DFT results

Task: estimate the rev-vdW-DF2//r2SCAN+rVV10 result for the reaction [C5H4N]* + Hf(OtBu)4 → OtBu* + [C5H4N]Hf(OtBu)3* (Hf(OtBu)4 = tetrakis(tert-butoxo)hafnium) at a full inhibitor layer of pyridine (bound by pyridine → C5H4N* + ½ H2; 4.7 per nm²) on clean W(110) (simulation cell cross-section 1.48 nm²) (remark: not checked against measurements; from a constrained structure, not a true saddle).
Answer: ΔE‡ relative to the separated reactants 7.60 eV and activation barrier from the adsorbed state 8.38 eV

Task: estimate the r2SCAN+rVV10 result for the reaction HfCp(NMe2)3 → Hf(C5H5)(NMe2)2* + NMe2* (HfCp(NMe2)3 = (cyclopentadienyl)tris(dimethylamido)hafnium) at a full inhibitor layer of 1,3-dimethylimidazol-2-ylidene (bound by IMe → C5H7N2* + ½ H2; 3.8 per nm²) on clean Ru(0001) (simulation cell cross-section 1.57 nm²) (remark: not checked against measurements; a surface atom is drawn up, over an unknown barrier; from a constrained structure, not a true saddle).
Answer: ΔE‡ relative to the separated reactants 5.13 eV, activation barrier from the adsorbed state 5.84 eV and ΔE‡ shift of the TS level by the inhibitor (inhibited − uninhibited, best site on each) 7.62 eV

Task: estimate the ωB97M-V//r2SCAN+rVV10 result for the reaction Ru(tmm)(CO)3 → Ru(tmm)(CO)2* + CO (Ru(tmm)(CO)3 = tricarbonyl(trimethylenemethane)ruthenium) at a full inhibitor layer of trimethoxy(phenyl)silane (bound by SiPh(OMe)3 + H* → SiC8H11O2* + CH4O; 2.1 per nm²) on a-SiO2 with a surface OH coverage of 4.1 per nm² (simulation cell cross-section 1.45 nm²) (remark: not checked against measurements; one patch of a glass that a learned potential made; the slab has a lower form).
Answer: ΔE‡ relative to the separated reactants 1.45 eV, activation barrier from the adsorbed state 2.18 eV, ΔE‡ shift of the TS level by the inhibitor (inhibited − uninhibited, best site on each) 0.61 eV, E(adsorbed products) − E(separated reactants) 1.03 eV and energy of the separated products relative to the separated reactants 1.22 eV

Q: What does HSE06-D3(BJ)//r2SCAN+rVV10 give for the reaction O-H* + MoF6 → O-MoF5* + HF on β-Si3N4(0001) with 6.0 OH and 6.0 NH per nm² (1.50 nm² cell) (remark: r2SCAN+rVV10 missed its lab check on barriers; the slab has a lower form)?
A: The ΔE‡ relative to the separated reactants is 0.54 eV.

Task: estimate the ωB97M-V//r2SCAN+rVV10 result for the reaction [C2H3O2]* + AlMe3 → Me* + [C2H3O2]AlMe2* (AlMe3 = trimethylaluminium) at a full inhibitor layer of acetic acid (bound by AcOH + OH* → C2H3O2* + H2O; 5.4 per nm²), less one molecule per cell, on a-Al2O3 with a surface OH coverage of 7.2 per nm² (simulation cell cross-section 1.11 nm²) (remark: not checked against measurements; one patch of a glass that a learned potential made; the reference layer relaxed to a lower form; the slab has a lower form).
Answer: ΔE‡ relative to the separated reactants 0.40 eV and activation barrier from the adsorbed state 1.93 eV